DFT results

[LDA on r²SCAN+rVV10 geometries] a shorted capacitor of tetragonal (P4mm) KNbO3 (001) between Rh-ended RhAl(001) electrodes, 17 cation planes thick, ending in NbO2, CsCl-type RhAl strained to fit the film, abrupt single-domain model (remark: the same calculation in HSE06 missed its lab check; the electrode is strained by up to 5.6%; sensitive to the k-mesh; carriers spilled into the film in r2SCAN+rVV10, so barriers and fields reflect a pinned band edge, not the interface): electron barrier (interface that the polarization points away from) = -0.14 eV, electron barrier (interface that the polarization points toward) = -0.47 eV, hole barrier (interface that the polarization points away from) = 1.66 eV, hole barrier (interface that the polarization points toward) = 1.99 eV
[r²SCAN+rVV10] a shorted capacitor of polar (Pca21) Hf0.5Zr0.5O2 (111) between Ru(0001) electrodes, 6 cation planes thick, ordered alloy, hcp Ru strained to fit the film, abrupt single-domain model, polarization counted from cubic fluorite, with W in place of all the outermost cations and 1 O added for each outermost cation at its top interface, polarized away from the top interface (remark: the same calculation in HSE06 missed its lab check; the film became distorted at an interface): electron barrier (interface that the polarization points away from) = 1.76 eV, electron barrier (interface that the polarization points toward) = 2.00 eV, hole barrier (interface that the polarization points away from) = 2.76 eV, hole barrier (interface that the polarization points toward) = 2.53 eV
[RPBE on r²SCAN+rVV10 geometries] ferroelectric Pca2_1 HfO2(001) film sandwiched between N-terminated VN(111) electrodes under short-circuit conditions, 8-cation-layer film, NaCl-type VN coherently strained to it, single domain, atomically abrupt interfaces, cubic fluorite as the polarization reference (remark: the same calculation in HSE06 missed its lab check; an electrode reconstructed): electron barrier (interface that the polarization points away from) = 2.39 eV, electron barrier (interface that the polarization points toward) = 3.85 eV, hole barrier (interface that the polarization points away from) = 2.28 eV, hole barrier (interface that the polarization points toward) = 0.82 eV
[LDA on r²SCAN+rVV10 geometries] monoclinic P21/c ZrO2 (001) film sandwiched between short-circuited W(110) electrodes, 8 cation planes thick, clamped to the polar phase's lattice, twofold axis a along the polar phase's long axis, bcc W strained to fit the film, abrupt single-domain model (remark: the same calculation in HSE06 missed its lab check): electron barrier (mean of both interfaces) = 0.62 eV, hole barrier (mean of both interfaces) = 2.97 eV